First-principles data

LiNaPb2Br5Cl (space group P1) was studied in DFT-HSE06, where its mixing energy relative to LiNaPb2Cl6 and LiNaPb2Br6 in the R3 structure equals 0.632 meV per atom.